We ran DFT-r2SCAN on the point defect H_i in cubic CoNi3Si8 (space group Pm-3m) (remark: in a cell of 12 atoms) and found that its interstitial hydrogen binding energy is -1.55 eV and its excess volume of the cell with one added H atom over the pristine cell is 4.4 Å³.
We ran DFT-r2SCAN on interstitial H in Ni4GeAs3 (space group P63/mmc) (remark: in a cell of 16 atoms) and found that its interstitial hydrogen binding energy is -0.93 eV and its excess volume of the cell with one added H atom over the pristine cell is 3.4 Å³.
We ran DFT-r2SCAN on interstitial H in YCo5 (space group P6/mmm) and found that its interstitial hydrogen binding energy is 0.42 eV, its excess volume of the cell with one added H atom over the pristine cell is 3.9 Å³, its change in the cell's net magnetic moment due to a single hydrogen interstitial is 0.07 Bohr magnetons and its drop in the cell's total magnetization with one H atom added is -0.07 Bohr magnetons.
When interstitial H in Tm2InSi2 (space group P4/mbm) is calculated with DFT-r2SCAN (remark: 4f moments left out), the interstitial hydrogen binding energy is -0.61 eV, the excess volume of the cell with one added H atom over the pristine cell is 1.7 Å³ and the change in the cell's net magnetic moment due to a single hydrogen interstitial is 0.00 Bohr magnetons.
When the point defect H_i in tetragonal Be3Co2Si (space group P4mm) is calculated with DFT-r2SCAN, the interstitial hydrogen binding energy is -0.31 eV, the excess volume of the cell with one added H atom over the pristine cell is 3.0 Å³ and the change in the cell's net magnetic moment due to a single hydrogen interstitial is 0.76 Bohr magnetons.
We ran revTPSS on interstitial H in NiB (space group Cmcm) (remark: in a cell of 16 atoms) and found that its interstitial hydrogen binding energy is -1.70 eV and its excess volume of the cell with one added H atom over the pristine cell is 3.3 Å³.
When the point defect H_i in orthorhombic BiNb5TaTe (space group Pmm2) is calculated with DFT-r2SCAN (remark: in a cell of 8 atoms), the interstitial hydrogen binding energy is 0.04 eV and the excess volume of the cell with one added H atom over the pristine cell is 3.6 Å³.
We ran DFT-r2SCAN on the point defect H_i in trigonal C8Sc3Zr6 (space group P-31m) and found that its interstitial hydrogen binding energy is 1.26 eV, its excess volume of the cell with one added H atom over the pristine cell is -1.3 Å³ and its change in the cell's net magnetic moment due to a single hydrogen interstitial is -0.96 Bohr magnetons.
When interstitial H in Ba3FeSi2O8 (space group C2/m) is calculated with DFT-r2SCAN (remark: may include the filling of a band), the interstitial hydrogen binding energy is -1.25 eV.
When the point defect H_i in cubic In2LiPd (space group Fm-3m) is calculated with r2SCAN+rVV10, the interstitial hydrogen binding energy is -0.95 eV and the excess volume of the cell with one added H atom over the pristine cell is 8.2 Å³.
When interstitial H in half-Heusler TiPtGe (space group F-43m) is calculated with DFT-r2SCAN (remark: in a cell of 12 atoms, may include the filling of a band), the interstitial hydrogen binding energy is -1.72 eV.
We ran DFT-r2SCAN on the point defect H_i in monoclinic Be3MgN4Si (space group P21/m) (remark: in a cell of 36 atoms) and found that its interstitial hydrogen binding energy is -2.93 eV and its excess volume of the cell with one added H atom over the pristine cell is 4.0 Å³.
We ran DFT-r2SCAN on interstitial H in Y3Au3Sb4 (space group I-43d) and found that its interstitial hydrogen binding energy is -1.29 eV, its excess volume of the cell with one added H atom over the pristine cell is 6.6 Å³ and its change in the cell's net magnetic moment due to a single hydrogen interstitial is 0.00 Bohr magnetons.
When the point defect H_i in orthorhombic CoGd3 (space group Pnma) is calculated with DFT-r2SCAN, the interstitial hydrogen binding energy is 0.86 eV, the excess volume of the cell with one added H atom over the pristine cell is 7.4 Å³ and the change in the cell's net magnetic moment due to a single hydrogen interstitial is 0.48 Bohr magnetons.
When the point defect H_i in cubic Ni6RuZn (space group Fm-3m) is calculated with DFT-r2SCAN, the interstitial hydrogen binding energy is -0.11 eV, the excess volume of the cell with one added H atom over the pristine cell is 1.5 Å³, the change in the cell's net magnetic moment due to a single hydrogen interstitial is -1.5 Bohr magnetons and the drop in the cell's total magnetization with one H atom added is 1.50 Bohr magnetons.
When interstitial H in FeNi4Al (space group P4/mmm) is calculated with DFT-r2SCAN (remark: in a cell of 24 atoms), the interstitial hydrogen binding energy is 0.31 eV and the excess volume of the cell with one added H atom over the pristine cell is 1.7 Å³.
When the point defect H_i in monoclinic C25Sc6V24 (space group C2/m) is calculated with DFT-r2SCAN, the interstitial hydrogen binding energy is 0.52 eV and the excess volume of the cell with one added H atom over the pristine cell is 0.3 Å³.
We ran DFT-r2SCAN on the point defect H_i in B1 SrTe and found that its interstitial hydrogen binding energy is -1.82 eV, its excess volume of the cell with one added H atom over the pristine cell is -0.1 Å³ and its change in the cell's net magnetic moment due to a single hydrogen interstitial is 1 Bohr magnetons.
We ran r2SCAN+rVV10 on the point defect H_i in cubic ordered LuSb0.25As0.75 (space group Pm-3m) (remark: in a cell of 8 atoms) and found that its interstitial hydrogen binding energy is -1.19 eV and its excess volume of the cell with one added H atom over the pristine cell is 0.4 Å³.
When interstitial H in CaGd2O4 (space group Fd-3m) is calculated with DFT-r2SCAN, the interstitial hydrogen binding energy is -2.27 eV, the excess volume of the cell with one added H atom over the pristine cell is 2.9 Å³ and the change in the cell's net magnetic moment due to a single hydrogen interstitial is 1 Bohr magnetons.
We ran DFT-r2SCAN on interstitial H in MnBe2P2 (space group P-3m1) and found that its interstitial hydrogen binding energy is -1.42 eV, its excess volume of the cell with one added H atom over the pristine cell is 2.4 Å³ and its change in the cell's net magnetic moment due to a single hydrogen interstitial is 0.06 Bohr magnetons.
When the point defect H_i in cubic GaGeRu2 (space group Fm-3m) is calculated with DFT-r2SCAN (remark: in a cell of 16 atoms), the interstitial hydrogen binding energy is -0.84 eV and the excess volume of the cell with one added H atom over the pristine cell is 4.5 Å³.
We ran DFT-r2SCAN on the point defect H_i in tetragonal GeMoSi (space group P4/nmm) and found that its interstitial hydrogen binding energy is -0.82 eV, its excess volume of the cell with one added H atom over the pristine cell is 3.1 Å³ and its change in the cell's net magnetic moment due to a single hydrogen interstitial is 0.00 Bohr magnetons.
When the point defect H_i in tetragonal ordered GaSb0.5As0.5 (space group I-42d) is calculated with r2SCAN+rVV10, the interstitial hydrogen binding energy is -1.67 eV, the excess volume of the cell with one added H atom over the pristine cell is 17.2 Å³ and the change in the cell's net magnetic moment due to a single hydrogen interstitial is 0.00 Bohr magnetons.
We ran DFT-r2SCAN on the point defect H_i in hexagonal PdTbTl (space group P-62m) (remark: 4f moments left out) and found that its interstitial hydrogen binding energy is 0.40 eV, its excess volume of the cell with one added H atom over the pristine cell is 3.5 Å³ and its change in the cell's net magnetic moment due to a single hydrogen interstitial is 0.00 Bohr magnetons.
When the point defect H_i in trigonal Al15CrN16 (space group P3m1) is calculated with DFT-r2SCAN (remark: may include the filling of a band), the interstitial hydrogen binding energy is -0.78 eV.
We ran r2SCAN+rVV10 on interstitial H in K2YBiTe4 (space group P2/m) and found that its interstitial hydrogen binding energy is -1.57 eV, its excess volume of the cell with one added H atom over the pristine cell is 15.2 Å³ and its change in the cell's net magnetic moment due to a single hydrogen interstitial is 1 Bohr magnetons.
When the point defect H_i in monoclinic Al13Mo5 (space group C2/m) is calculated with DFT-r2SCAN, the interstitial hydrogen binding energy is 0.14 eV, the excess volume of the cell with one added H atom over the pristine cell is 2.5 Å³ and the change in the cell's net magnetic moment due to a single hydrogen interstitial is -0.77 Bohr magnetons.
We ran DFT-r2SCAN on interstitial H in Co11Ga (space group P4/mmm) and found that its interstitial hydrogen binding energy is -0.30 eV, its excess volume of the cell with one added H atom over the pristine cell is 2.0 Å³, its change in the cell's net magnetic moment due to a single hydrogen interstitial is -0.25 Bohr magnetons and its drop in the cell's total magnetization with one H atom added is 0.25 Bohr magnetons.
We ran DFT-r2SCAN on the point defect H_i in tetragonal HfSiTe (space group P4/nmm) and found that its interstitial hydrogen binding energy is -0.52 eV, its excess volume of the cell with one added H atom over the pristine cell is 5.1 Å³ and its change in the cell's net magnetic moment due to a single hydrogen interstitial is 0.00 Bohr magnetons.
We ran DFT-r2SCAN on the point defect H_i in cubic GaIr8Si3Zn4 (space group Pm-3m) and found that its interstitial hydrogen binding energy is -1.45 eV, its excess volume of the cell with one added H atom over the pristine cell is 4.8 Å³ and its change in the cell's net magnetic moment due to a single hydrogen interstitial is 0.00 Bohr magnetons.
We ran DFT-r2SCAN on the point defect H_i in rhombohedral Al14Pd32Ta3Zr9 (space group R3m) and found that its interstitial hydrogen binding energy is 0.67 eV, its excess volume of the cell with one added H atom over the pristine cell is -0.2 Å³ and its change in the cell's net magnetic moment due to a single hydrogen interstitial is 0.00 Bohr magnetons.